At the hybrid DFT (HSE06) level, NaLi₂In₃Se₃S₃ (P31m, No. 157) shows a N_v*K* (electrons, HSE06) of 7, a HSE06 conduction-band effective mass in the light-mass direction of 0.35 mₑ, a HSE06 conduction-band effective mass in the heavy-mass direction of 0.87 mₑ, a minimum vertical separation between the two lowest conduction bands near the CBM (HSE06) of 0.50 eV, an assured electron Fermi-surface complexity factor N_v*K* at the HSE06 level of 7 and an assured electron DOS mass m_de calculated with the HSE06 hybrid functional of 1.62 mₑ.
At the hybrid DFT (HSE06) level, ZnInPS (R3m, No. 160) shows a N_v*K* (electrons, HSE06) of 0.9, a HSE06 conduction-band effective mass in the light-mass direction of 0.16 mₑ, a HSE06 conduction-band effective mass in the heavy-mass direction of 0.18 mₑ, a minimum vertical separation between the two lowest conduction bands near the CBM (HSE06) of 1.21 eV, an assured electron Fermi-surface complexity factor N_v*K* at the HSE06 level of 0.9 and an assured electron DOS mass m_de calculated with the HSE06 hybrid functional of 0.16 mₑ.
According to hybrid DFT (HSE06), CuHg2AlS4 (I-4) has a N_v*K* (electrons, HSE06) of 0.9, a HSE06 conduction-band effective mass in the light-mass direction of 0.16 mₑ, a HSE06 conduction-band effective mass in the heavy-mass direction of 0.19 mₑ, a minimum vertical separation between the two lowest conduction bands near the CBM (HSE06) of 1.81 eV, an assured electron Fermi-surface complexity factor N_v*K* at the HSE06 level of 0.9 and an assured electron DOS mass m_de calculated with the HSE06 hybrid functional of 0.16 mₑ.
According to hybrid DFT (HSE06), ullmannite-type IrSbS has a N_v*K* (electrons, HSE06) of 4.6, a HSE06 conduction-band effective mass in the light-mass direction of 1.41 mₑ, a HSE06 conduction-band effective mass in the heavy-mass direction of 1.41 mₑ, a minimum vertical separation between the two lowest conduction bands near the CBM (HSE06) of 0.04 eV, an assured electron Fermi-surface complexity factor N_v*K* at the HSE06 level of 0.2 and an assured electron DOS mass m_de calculated with the HSE06 hybrid functional of 2.22 mₑ.
At the hybrid DFT (HSE06) level, chalcopyrite zinc silicon phosphide shows a N_v*K* (electrons, HSE06) of 1.4, a HSE06 conduction-band effective mass in the light-mass direction of 0.27 mₑ, a HSE06 conduction-band effective mass in the heavy-mass direction of 0.81 mₑ, a minimum vertical separation between the two lowest conduction bands near the CBM (HSE06) of 0.44 eV, an assured electron Fermi-surface complexity factor N_v*K* at the HSE06 level of 1.3 and an assured electron DOS mass m_de calculated with the HSE06 hybrid functional of 0.41 mₑ.
At the hybrid DFT (HSE06) level, Pb2TeI2 (R-3m) shows a N_v*K* (electrons, HSE06) of 2, a HSE06 conduction-band effective mass in the light-mass direction of 0.13 mₑ, a HSE06 conduction-band effective mass in the heavy-mass direction of 3.01 mₑ, a minimum vertical separation between the two lowest conduction bands near the CBM (HSE06) of 1.22 eV, an assured electron Fermi-surface complexity factor N_v*K* at the HSE06 level of 2 and an assured electron DOS mass m_de calculated with the HSE06 hybrid functional of 0.32 mₑ.
At the hybrid DFT (HSE06) level, MnAlSi (P4/nmm) shows a N_v*K* (electrons, HSE06) of 7.5, a HSE06 conduction-band effective mass in the light-mass direction of 1.29 mₑ, a HSE06 conduction-band effective mass in the heavy-mass direction of 1.66 mₑ, a minimum vertical separation between the two lowest conduction bands near the CBM (HSE06) of 0.65 eV, an assured electron Fermi-surface complexity factor N_v*K* at the HSE06 level of 4.4 and an assured electron DOS mass m_de calculated with the HSE06 hybrid functional of 4.35 mₑ.
According to hybrid DFT (HSE06), InSiPS (P1, No. 1) has a N_v*K* (electrons, HSE06) of 2.8, a HSE06 conduction-band effective mass in the light-mass direction of 0.27 mₑ, a HSE06 conduction-band effective mass in the heavy-mass direction of 0.61 mₑ, a minimum vertical separation between the two lowest conduction bands near the CBM (HSE06) of 0.11 eV, an assured electron Fermi-surface complexity factor N_v*K* at the HSE06 level of 2 and an assured electron DOS mass m_de calculated with the HSE06 hybrid functional of 0.53 mₑ.